Computed values

Q: What does rev-vdW-DF2 give for Rb3ClIBr [Imm2] (remark: doubtful: it includes the strain energy of another functional's geometry)?
A: The formation energy referenced to the Immm phases of Rb3ClBr2 and Rb3ClI2 is 5.422 meV atom⁻¹.